Relaxed structures from a DFT study of Ti(OiPr)4 adsorbed on bare TiN(111), ending in Ti

They can include metastable forms and reference structures, such as a clean host or a free molecule. Learned potentials proposed many of the starting structures, and made any amorphous part.

A slab (C12H28N57O23Ti77, net moment 8.8 μB), relaxed in r2SCAN+rVV10 with the first 76 atoms held:
197
Lattice="13.0203 0 0 -6.5102 11.2759 0 0 0 32" pbc="T T F"
O 1.713 0.198 5
O 6.853 0.791 5
O 11.992 1.385 5
O 4.112 1.978 5
O 9.251 2.572 5
O 1.371 3.165 5
O 6.51 3.759 5
O -1.371 4.352 5
O 3.769 4.946 5
O 8.909 5.539 5
O 1.028 6.133 5
O 6.168 6.726 5
O -1.713 7.319 5
O 3.426 7.913 5
O -4.454 8.506 5
O 0.685 9.1 5
O 5.825 9.693 5
O -2.056 10.287 5
O 3.084 10.88 5
Ti 3.426 0.396 5.95
Ti 8.566 0.989 5.95
Ti 0.685 1.583 5.95
Ti 5.825 2.176 5.95
Ti 10.964 2.769 5.95
Ti 3.084 3.363 5.95
Ti 8.223 3.957 5.95
Ti 0.343 4.55 5.95
Ti 5.482 5.143 5.95
Ti -2.398 5.737 5.95
Ti 2.741 6.33 5.95
Ti 7.881 6.924 5.95
Ti 0 7.517 5.95
Ti 5.14 8.111 5.95
Ti -2.741 8.704 5.95
Ti 2.398 9.298 5.95
Ti -5.482 9.891 5.95
Ti -0.343 10.485 5.95
Ti 4.797 11.078 5.95
N 0 0 7.17
N 5.14 0.594 7.17
N 10.279 1.187 7.17
N 2.398 1.78 7.17
N 7.538 2.374 7.17
N -0.343 2.967 7.17
N 4.797 3.561 7.17
N 9.937 4.154 7.17
N 2.056 4.748 7.17
N 7.195 5.341 7.17
N -0.685 5.935 7.17
N 4.454 6.528 7.17
N -3.426 7.122 7.17
N 1.713 7.715 7.17
N 6.853 8.309 7.17
N -1.028 8.902 7.17
N 4.112 9.495 7.17
N -3.769 10.089 7.17
N 1.371 10.682 7.17
Ti 1.713 0.198 8.389
Ti 6.853 0.791 8.389
Ti 11.992 1.385 8.389
Ti 4.112 1.978 8.389
Ti 9.251 2.572 8.389
Ti 1.371 3.165 8.389
Ti 6.51 3.759 8.389
Ti -1.371 4.352 8.389
Ti 3.769 4.946 8.389
Ti 8.909 5.539 8.389
Ti 1.028 6.133 8.389
Ti 6.168 6.726 8.389
Ti -1.713 7.319 8.389
Ti 3.426 7.913 8.389
Ti -4.454 8.506 8.389
Ti 0.685 9.1 8.389
Ti 5.825 9.693 8.389
Ti -2.056 10.287 8.389
Ti 3.084 10.88 8.389
N 3.418 0.394 9.632
N 8.559 0.992 9.622
N 0.681 1.585 9.625
N 5.824 2.178 9.63
N 10.96 2.773 9.626
N 3.087 3.356 9.63
N 8.223 3.961 9.626
N 0.343 4.553 9.628
N 5.484 5.138 9.628
N -2.399 5.745 9.633
N 2.745 6.324 9.624
N 7.886 6.929 9.628
N 0 7.516 9.628
N 5.142 8.109 9.627
N -2.741 8.713 9.637
N 2.403 9.293 9.621
N -5.481 9.892 9.63
N -0.342 10.482 9.624
N 4.793 11.08 9.623
Ti 5.127 0.591 10.834
Ti 1.378 10.673 10.849
Ti 13.016 0.003 10.858
Ti 10.265 1.192 10.862
Ti 2.386 1.773 10.871
Ti 7.531 2.387 10.868
Ti -0.351 2.978 10.861
Ti 4.804 3.557 10.878
Ti 9.936 4.172 10.864
Ti 2.06 4.738 10.869
Ti 7.201 5.352 10.859
Ti -0.683 5.934 10.874
Ti 4.46 6.523 10.861
Ti -3.421 7.139 10.886
Ti 1.714 7.706 10.862
Ti 6.851 8.315 10.87
Ti -1.024 8.895 10.87
Ti 4.114 9.491 10.86
Ti -3.783 10.084 10.883
N 6.839 0.818 12.041
N 1.696 0.19 12.089
N 11.978 1.391 12.063
N 4.129 1.975 12.078
N 9.239 2.575 12.079
N 1.374 3.164 12.079
N 6.507 3.749 12.09
N -1.374 4.36 12.096
N 3.773 4.931 12.088
N 8.91 5.547 12.082
N 1.029 6.129 12.089
N 6.168 6.723 12.079
N -1.706 7.332 12.107
N 3.427 7.904 12.073
N -4.447 8.525 12.124
N 0.701 9.079 12.056
N 5.814 9.698 12.08
N -2.045 10.307 12.073
N 3.077 10.883 12.067
Ti 3.425 0.424 13.233
Ti 8.519 0.984 13.234
Ti 0.658 1.598 13.172
Ti 10.94 2.764 13.197
Ti 3.104 3.328 13.23
Ti 8.209 3.966 13.189
Ti 0.353 4.538 13.208
Ti 5.496 5.129 13.197
Ti -2.402 5.75 13.212
Ti 2.75 6.31 13.203
Ti 7.882 6.918 13.187
Ti 0.015 7.538 13.209
Ti 5.135 8.102 13.202
Ti 2.411 9.283 13.181
Ti -5.53 9.912 13.215
Ti -0.275 10.503 13.176
Ti 4.771 11.09 13.178
Ti 5.83 2.143 13.325
Ti -2.689 8.788 13.28
O 6.891 0.664 14.768
O 4.221 1.76 14.87
O -3.131 10.137 14.929
H 8.952 1.128 15.128
H 7.352 8.962 15.192
H 3.088 3.5 15.294
H -5.671 10.791 15.348
Ti -1.493 11.212 15.437
H 1.614 9.869 15.619
C 8.037 0.754 15.699
C 3.597 2.666 15.848
C -5.374 9.837 15.828
H -3.767 7.648 15.938
H 1.847 1.425 15.984
H 5.425 3.774 16.093
C -3.906 9.789 16.142
H 7.571 2.784 16.225
C 1.907 10.692 16.289
H 2.989 10.648 16.425
C 2.532 1.961 16.648
C -3.464 8.433 16.64
C 7.81 1.839 16.719
C 4.647 3.316 16.711
H -2.38 8.394 16.744
H 7.025 9.738 16.718
H -3.662 10.551 16.886
H 1.947 2.7 17.199
H 1.417 10.52 17.245
O -1.121 10.804 17.187
H 8.726 1.979 17.297
H 4.184 4.1 17.314
H 2.982 1.272 17.367
H 7.005 1.559 17.399
H 5.096 2.58 17.381
H -3.926 8.228 17.61
H 0.255 8.694 17.9
C -0.769 10.5 18.517
H -1.333 8.414 18.621
C -0.432 9.025 18.68
H 0.128 11.09 18.767
H -2.803 10.377 19.221
H 4.416 0.723 19.344
C -1.89 10.932 19.45
H 0.032 8.85 19.652
H -1.624 10.735 20.491

A slab (C12H28N57O23Ti77, net moment 11.4 μB), relaxed in r2SCAN+rVV10 with the first 76 atoms held:
197
Lattice="13.0203 0 0 -6.5102 11.2759 0 0 0 32" pbc="T T F"
O 1.713 0.198 5
O 6.853 0.791 5
O 11.992 1.385 5
O 4.112 1.978 5
O 9.251 2.572 5
O 1.371 3.165 5
O 6.51 3.759 5
O -1.371 4.352 5
O 3.769 4.946 5
O 8.909 5.539 5
O 1.028 6.133 5
O 6.168 6.726 5
O -1.713 7.319 5
O 3.426 7.913 5
O -4.454 8.506 5
O 0.685 9.1 5
O 5.825 9.693 5
O -2.056 10.287 5
O 3.084 10.88 5
Ti 3.426 0.396 5.95
Ti 8.566 0.989 5.95
Ti 0.685 1.583 5.95
Ti 5.825 2.176 5.95
Ti 10.964 2.769 5.95
Ti 3.084 3.363 5.95
Ti 8.223 3.957 5.95
Ti 0.343 4.55 5.95
Ti 5.482 5.143 5.95
Ti -2.398 5.737 5.95
Ti 2.741 6.33 5.95
Ti 7.881 6.924 5.95
Ti 0 7.517 5.95
Ti 5.14 8.111 5.95
Ti -2.741 8.704 5.95
Ti 2.398 9.298 5.95
Ti -5.482 9.891 5.95
Ti -0.343 10.485 5.95
Ti 4.797 11.078 5.95
N 0 0 7.17
N 5.14 0.594 7.17
N 10.279 1.187 7.17
N 2.398 1.78 7.17
N 7.538 2.374 7.17
N -0.343 2.967 7.17
N 4.797 3.561 7.17
N 9.937 4.154 7.17
N 2.056 4.748 7.17
N 7.195 5.341 7.17
N -0.685 5.935 7.17
N 4.454 6.528 7.17
N -3.426 7.122 7.17
N 1.713 7.715 7.17
N 6.853 8.309 7.17
N -1.028 8.902 7.17
N 4.112 9.495 7.17
N -3.769 10.089 7.17
N 1.371 10.682 7.17
Ti 1.713 0.198 8.389
Ti 6.853 0.791 8.389
Ti 11.992 1.385 8.389
Ti 4.112 1.978 8.389
Ti 9.251 2.572 8.389
Ti 1.371 3.165 8.389
Ti 6.51 3.759 8.389
Ti -1.371 4.352 8.389
Ti 3.769 4.946 8.389
Ti 8.909 5.539 8.389
Ti 1.028 6.133 8.389
Ti 6.168 6.726 8.389
Ti -1.713 7.319 8.389
Ti 3.426 7.913 8.389
Ti -4.454 8.506 8.389
Ti 0.685 9.1 8.389
Ti 5.825 9.693 8.389
Ti -2.056 10.287 8.389
Ti 3.084 10.88 8.389
N 3.423 0.398 9.626
N 8.565 0.99 9.622
N 0.684 1.582 9.632
N 5.822 2.178 9.624
N 10.962 2.77 9.63
N 3.079 3.362 9.628
N 8.225 3.958 9.627
N 0.34 4.547 9.628
N 5.485 5.143 9.625
N -2.395 5.734 9.633
N 2.744 6.331 9.62
N 7.885 6.924 9.628
N -0.002 7.516 9.623
N 5.143 8.11 9.622
N -2.745 8.704 9.624
N 2.399 9.298 9.621
N -5.483 9.894 9.629
N -0.346 10.485 9.623
N 4.802 11.083 9.627
Ti 0.008 0.006 10.879
Ti 5.135 0.595 10.861
Ti 10.275 1.191 10.863
Ti 2.393 1.777 10.875
Ti 7.537 2.377 10.861
Ti -0.353 2.955 10.878
Ti 4.792 3.563 10.861
Ti 9.937 4.155 10.873
Ti 2.049 4.768 10.859
Ti 7.194 5.345 10.861
Ti -0.679 5.938 10.867
Ti 4.461 6.528 10.861
Ti -3.421 7.115 10.875
Ti 1.716 7.707 10.854
Ti 6.854 8.311 10.867
Ti -1.035 8.903 10.862
Ti 4.113 9.493 10.851
Ti -3.775 10.094 10.868
Ti 1.367 10.682 10.856
N 1.707 0.202 12.106
N 6.843 0.791 12.073
N 12 1.385 12.118
N 4.106 1.986 12.082
N 9.243 2.571 12.08
N 1.371 3.156 12.07
N 6.507 3.764 12.072
N -1.375 4.336 12.112
N 3.769 4.946 12.073
N 8.911 5.537 12.089
N 1.033 6.157 12.091
N 6.172 6.725 12.087
N -1.716 7.312 12.086
N 3.427 7.913 12.068
N -4.454 8.506 12.081
N 0.687 9.108 12.069
N 5.827 9.691 12.074
N -2.061 10.291 12.076
N 3.077 10.876 12.06
Ti 3.436 0.401 13.203
Ti 8.55 0.975 13.185
Ti 5.825 2.187 13.202
Ti 3.07 3.387 13.205
Ti 8.214 3.958 13.192
Ti 0.357 4.544 13.187
Ti 5.484 5.138 13.208
Ti -2.379 5.734 13.243
Ti 2.761 6.33 13.192
Ti 7.897 6.915 13.208
Ti 0.005 7.562 13.167
Ti 5.133 8.108 13.204
Ti -2.741 8.704 13.195
Ti 2.41 9.3 13.197
Ti -5.481 9.879 13.218
Ti -0.348 10.485 13.205
Ti 4.771 11.042 13.172
Ti 0.698 1.611 13.309
Ti 10.932 2.742 13.271
O -0.744 5.268 14.892
H -0.65 7.357 15.094
O 0.543 1.498 15.35
O 10.968 2.757 15.283
H -5.036 10.073 15.441
H 3.168 0.427 15.635
Ti -0.215 3.28 15.585
H 1.663 6.016 15.63
H 9.123 1.981 15.673
C -0.463 6.44 15.724
H 6.29 10.344 16.009
C -5.677 10.521 16.228
H 10.799 0.309 16.333
C 9.997 2.304 16.261
C 0.938 6.495 16.301
H -2.525 6.588 16.334
C 1.155 0.715 16.396
H 2.897 2.013 16.395
H 1.233 7.538 16.43
C 2.651 0.953 16.453
H 9.226 4.295 16.533
C -1.531 6.562 16.788
C 10.549 1.12 17.022
C 9.582 3.46 17.142
H -5.413 9.966 17.132
H 0.708 1.07 17.331
O 0.254 3.608 17.315
H 0.994 5.99 17.262
H 3.064 0.539 17.377
H -1.381 7.486 17.351
H -1.464 5.716 17.473
H 11.439 1.402 17.591
H 9.797 0.746 17.72
H 8.773 3.147 17.805
H 10.422 3.798 17.753
H 2.672 4.43 17.926
H 2.54 2.793 18.584
C 0.693 3.903 18.623
C 2.208 3.825 18.707
H 0.378 4.933 18.852
H 0.312 1.939 19.437
H -1.07 3.042 19.539
C 0.015 2.974 19.619
H 2.555 4.183 19.679
H 0.304 3.236 20.639

A slab (C12H28N57O23Ti77, net moment 9.2 μB), relaxed in r2SCAN+rVV10 with the first 76 atoms held:
197
Lattice="13.0203 0 0 -6.5102 11.2759 0 0 0 32" pbc="T T F"
O 1.713 0.198 5
O 6.853 0.791 5
O 11.992 1.385 5
O 4.112 1.978 5
O 9.251 2.572 5
O 1.371 3.165 5
O 6.51 3.759 5
O -1.371 4.352 5
O 3.769 4.946 5
O 8.909 5.539 5
O 1.028 6.133 5
O 6.168 6.726 5
O -1.713 7.319 5
O 3.426 7.913 5
O -4.454 8.506 5
O 0.685 9.1 5
O 5.825 9.693 5
O -2.056 10.287 5
O 3.084 10.88 5
Ti 3.426 0.396 5.95
Ti 8.566 0.989 5.95
Ti 0.685 1.583 5.95
Ti 5.825 2.176 5.95
Ti 10.964 2.769 5.95
Ti 3.084 3.363 5.95
Ti 8.223 3.957 5.95
Ti 0.343 4.55 5.95
Ti 5.482 5.143 5.95
Ti -2.398 5.737 5.95
Ti 2.741 6.33 5.95
Ti 7.881 6.924 5.95
Ti 0 7.517 5.95
Ti 5.14 8.111 5.95
Ti -2.741 8.704 5.95
Ti 2.398 9.298 5.95
Ti -5.482 9.891 5.95
Ti -0.343 10.485 5.95
Ti 4.797 11.078 5.95
N 0 0 7.17
N 5.14 0.594 7.17
N 10.279 1.187 7.17
N 2.398 1.78 7.17
N 7.538 2.374 7.17
N -0.343 2.967 7.17
N 4.797 3.561 7.17
N 9.937 4.154 7.17
N 2.056 4.748 7.17
N 7.195 5.341 7.17
N -0.685 5.935 7.17
N 4.454 6.528 7.17
N -3.426 7.122 7.17
N 1.713 7.715 7.17
N 6.853 8.309 7.17
N -1.028 8.902 7.17
N 4.112 9.495 7.17
N -3.769 10.089 7.17
N 1.371 10.682 7.17
Ti 1.713 0.198 8.389
Ti 6.853 0.791 8.389
Ti 11.992 1.385 8.389
Ti 4.112 1.978 8.389
Ti 9.251 2.572 8.389
Ti 1.371 3.165 8.389
Ti 6.51 3.759 8.389
Ti -1.371 4.352 8.389
Ti 3.769 4.946 8.389
Ti 8.909 5.539 8.389
Ti 1.028 6.133 8.389
Ti 6.168 6.726 8.389
Ti -1.713 7.319 8.389
Ti 3.426 7.913 8.389
Ti -4.454 8.506 8.389
Ti 0.685 9.1 8.389
Ti 5.825 9.693 8.389
Ti -2.056 10.287 8.389
Ti 3.084 10.88 8.389
N 3.429 0.401 9.625
N 8.566 0.99 9.626
N 0.683 1.58 9.629
N 5.829 2.184 9.627
N 10.962 2.769 9.626
N 3.078 3.362 9.625
N 8.225 3.956 9.629
N 0.335 4.55 9.625
N 5.479 5.144 9.624
N -2.402 5.736 9.627
N 2.737 6.332 9.627
N 7.885 6.932 9.627
N 0.001 7.517 9.627
N 5.145 8.107 9.631
N -2.737 8.712 9.626
N 2.401 9.297 9.632
N -5.482 9.892 9.626
N -0.34 10.491 9.627
N 4.798 11.072 9.628
Ti 7.194 5.349 10.829
Ti -3.414 7.137 10.849
Ti 5.143 0.609 10.87
Ti 10.28 1.179 10.857
Ti 2.394 1.787 10.862
Ti 7.548 2.382 10.869
Ti -0.347 2.959 10.861
Ti 4.784 3.564 10.859
Ti 9.933 4.15 10.875
Ti 2.046 4.75 10.864
Ti -0.695 5.938 10.871
Ti 4.438 6.531 10.86
Ti 1.709 7.718 10.872
Ti 6.854 8.326 10.874
Ti -1.017 8.912 10.858
Ti 4.12 9.484 10.879
Ti -3.773 10.103 10.865
Ti 1.379 10.682 10.867
Ti -6.505 11.27 10.873
N 8.906 5.522 12.05
N 1.715 0.195 12.086
N 6.852 0.811 12.087
N 11.987 1.383 12.076
N 4.112 1.983 12.082
N 9.242 2.583 12.09
N 1.358 3.162 12.083
N 6.53 3.765 12.061
N -1.384 4.353 12.082
N 3.752 4.945 12.065
N 1.022 6.134 12.087
N 6.192 6.719 12.052
N -1.714 7.316 12.078
N 3.425 7.906 12.099
N -4.445 8.531 12.079
N 0.688 9.103 12.094
N 5.822 9.677 12.123
N -2.048 10.302 12.069
N 3.082 10.88 12.079
Ti 3.431 0.396 13.192
Ti 8.571 1.006 13.196
Ti 0.682 1.559 13.201
Ti 5.84 2.224 13.234
Ti 10.95 2.759 13.191
Ti 3.064 3.361 13.183
Ti 0.319 4.549 13.199
Ti 5.482 5.132 13.184
Ti -2.446 5.734 13.242
Ti 2.752 6.317 13.201
Ti 7.945 6.91 13.202
Ti -0.012 7.512 13.203
Ti -2.707 8.728 13.166
Ti 2.409 9.297 13.21
Ti -5.487 9.861 13.237
Ti -0.332 10.51 13.207
Ti 4.779 11.089 13.181
Ti 8.203 3.988 13.323
Ti 5.187 8.005 13.26
O 6.752 8.161 14.737
O 6.385 4.03 14.836
O 8.838 5.543 14.793
H 6.765 10.251 15.107
H 5.469 2.148 15.232
H -2.103 5.311 15.18
Ti 6.844 5.99 15.417
H 3.818 3.973 15.631
C 6.757 9.276 15.699
H 4.6 9.395 15.737
C 5.786 3.078 15.786
C -3.067 5.476 15.755
H -2.846 7.61 15.883
H 9.696 3.355 16.015
H -4.138 9.289 16.043
H 7.701 2.261 16.315
C 4.533 3.646 16.398
C 5.439 9.297 16.438
C -2.915 6.744 16.545
C 9.824 4.254 16.626
C -5.068 9.291 16.613
C 6.798 2.626 16.807
H 4.049 2.888 17.017
H 4.77 4.516 17.011
H 5.313 8.369 16.997
H -1.986 6.696 17.116
H 5.409 10.145 17.124
H -2.288 4.137 17.22
H -3.751 6.867 17.233
H -5.093 10.219 17.188
H 8.974 4.366 17.302
O 6.676 6.225 17.255
H 7.927 8.449 17.302
H 6.374 1.807 17.39
H 7.043 3.447 17.483
H 4.316 6.689 18.324
C 6.462 6.577 18.603
H 6.613 7.663 18.703
C 5.034 6.263 19.027
H 4.875 5.183 19.072
H 8.495 6.123 19.21
H 7.349 4.789 19.422
C 7.473 5.872 19.496
H 4.835 6.675 20.018
H 7.329 6.16 20.539

A slab (C12H28N57O23Ti77, net moment 10.3 μB), relaxed in r2SCAN+rVV10 with the first 76 atoms held:
197
Lattice="13.0203 0 0 -6.5102 11.2759 0 0 0 32" pbc="T T F"
O 1.713 0.198 5
O 6.853 0.791 5
O 11.992 1.385 5
O 4.112 1.978 5
O 9.251 2.572 5
O 1.371 3.165 5
O 6.51 3.759 5
O -1.371 4.352 5
O 3.769 4.946 5
O 8.909 5.539 5
O 1.028 6.133 5
O 6.168 6.726 5
O -1.713 7.319 5
O 3.426 7.913 5
O -4.454 8.506 5
O 0.685 9.1 5
O 5.825 9.693 5
O -2.056 10.287 5
O 3.084 10.88 5
Ti 3.426 0.396 5.95
Ti 8.566 0.989 5.95
Ti 0.685 1.583 5.95
Ti 5.825 2.176 5.95
Ti 10.964 2.769 5.95
Ti 3.084 3.363 5.95
Ti 8.223 3.957 5.95
Ti 0.343 4.55 5.95
Ti 5.482 5.143 5.95
Ti -2.398 5.737 5.95
Ti 2.741 6.33 5.95
Ti 7.881 6.924 5.95
Ti 0 7.517 5.95
Ti 5.14 8.111 5.95
Ti -2.741 8.704 5.95
Ti 2.398 9.298 5.95
Ti -5.482 9.891 5.95
Ti -0.343 10.485 5.95
Ti 4.797 11.078 5.95
N 0 0 7.17
N 5.14 0.594 7.17
N 10.279 1.187 7.17
N 2.398 1.78 7.17
N 7.538 2.374 7.17
N -0.343 2.967 7.17
N 4.797 3.561 7.17
N 9.937 4.154 7.17
N 2.056 4.748 7.17
N 7.195 5.341 7.17
N -0.685 5.935 7.17
N 4.454 6.528 7.17
N -3.426 7.122 7.17
N 1.713 7.715 7.17
N 6.853 8.309 7.17
N -1.028 8.902 7.17
N 4.112 9.495 7.17
N -3.769 10.089 7.17
N 1.371 10.682 7.17
Ti 1.713 0.198 8.389
Ti 6.853 0.791 8.389
Ti 11.992 1.385 8.389
Ti 4.112 1.978 8.389
Ti 9.251 2.572 8.389
Ti 1.371 3.165 8.389
Ti 6.51 3.759 8.389
Ti -1.371 4.352 8.389
Ti 3.769 4.946 8.389
Ti 8.909 5.539 8.389
Ti 1.028 6.133 8.389
Ti 6.168 6.726 8.389
Ti -1.713 7.319 8.389
Ti 3.426 7.913 8.389
Ti -4.454 8.506 8.389
Ti 0.685 9.1 8.389
Ti 5.825 9.693 8.389
Ti -2.056 10.287 8.389
Ti 3.084 10.88 8.389
N 3.427 0.398 9.628
N 8.564 0.995 9.626
N 0.688 1.585 9.626
N 5.825 2.179 9.634
N 10.963 2.774 9.627
N 3.088 3.364 9.63
N 8.223 3.955 9.63
N 0.344 4.551 9.623
N 5.484 5.138 9.631
N -2.402 5.735 9.628
N 2.743 6.331 9.626
N 7.878 6.92 9.627
N -0.001 7.517 9.621
N 5.139 8.109 9.626
N -2.744 8.703 9.623
N 2.398 9.3 9.621
N -5.483 9.892 9.625
N -0.347 10.488 9.626
N 4.798 11.081 9.624
Ti 0.001 0.003 10.861
Ti 5.146 0.598 10.869
Ti 10.285 1.193 10.864
Ti 2.398 1.793 10.876
Ti 7.538 2.376 10.875
Ti -0.352 2.968 10.861
Ti 4.782 3.558 10.89
Ti 9.928 4.15 10.885
Ti 2.061 4.749 10.864
Ti 7.202 5.346 10.871
Ti -0.689 5.938 10.855
Ti 4.456 6.525 10.862
Ti -3.433 7.124 10.863
Ti 1.711 7.719 10.858
Ti 6.852 8.308 10.864
Ti -1.034 8.905 10.859
Ti 4.112 9.5 10.86
Ti -3.771 10.087 10.862
Ti 1.365 10.689 10.859
N 1.711 0.199 12.072
N 6.85 0.789 12.093
N 11.995 1.389 12.088
N 4.12 1.983 12.12
N 9.254 2.576 12.108
N 1.362 3.171 12.062
N 6.506 3.747 12.059
N -1.37 4.355 12.069
N 3.752 4.957 12.107
N 8.906 5.537 12.098
N 1.028 6.136 12.067
N 6.163 6.728 12.087
N -1.715 7.321 12.07
N 3.429 7.92 12.065
N -4.459 8.505 12.081
N 0.684 9.098 12.071
N 5.826 9.691 12.075
N -2.059 10.286 12.073
N 3.086 10.882 12.066
Ti 3.408 0.372 13.191
Ti 8.581 0.966 13.169
Ti 0.708 1.592 13.195
Ti 10.995 2.775 13.236
Ti 0.347 4.548 13.17
Ti 5.514 5.115 13.215
Ti -2.378 5.75 13.192
Ti 2.728 6.379 13.214
Ti 7.863 6.924 13.204
Ti -0.002 7.512 13.202
Ti 5.134 8.118 13.197
Ti -2.746 8.703 13.203
Ti 2.401 9.306 13.195
Ti -5.481 9.893 13.208
Ti -0.343 10.453 13.195
Ti 4.802 11.067 13.203
Ti 5.86 2.142 13.28
Ti 3.087 3.387 13.251
Ti 8.2 3.965 13.287
O 4.532 3.987 14.758
H 2.418 3.935 15.017
H 3.779 6.319 15.056
H -1.789 3.53 15.284
O 8.392 3.739 15.319
O 6.066 1.945 15.357
H 0.062 11.235 15.446
Ti 6.486 3.847 15.607
C 3.363 4.254 15.595
H 10.298 2.008 15.669
H -2.653 5.701 15.72
C 3.191 5.732 15.826
H 2.135 6.024 15.822
C 10.584 3.005 16.026
H 4.205 0.268 16.239
C 6.301 0.774 16.152
C 9.384 3.869 16.357
H 8.395 1.184 16.474
H 3.341 2.344 16.554
C 9.774 5.317 16.561
H 5.66 7.311 16.627
H 8.893 5.949 16.669
C 3.343 3.395 16.833
H 3.647 6.07 16.758
C 5.062 0.356 16.911
H 11.236 2.87 16.893
C 7.497 0.975 17.059
O 6.308 4.791 17.147
H 7.313 7.346 17.223
H 8.917 3.498 17.277
H 2.426 3.604 17.389
H -1.282 10.651 17.362
H 4.2 3.613 17.474
H -2.621 5.416 17.453
C 6.275 7.182 17.519
H 7.679 0.073 17.645
H 4.828 1.069 17.705
H 7.316 1.804 17.752
C 6.094 5.797 18.116
H 6.001 7.95 18.246
H 5.053 5.693 18.463
H 8.059 5.647 18.987
C 7.017 5.549 19.299
H 6.866 4.544 19.698
H 6.826 6.272 20.093
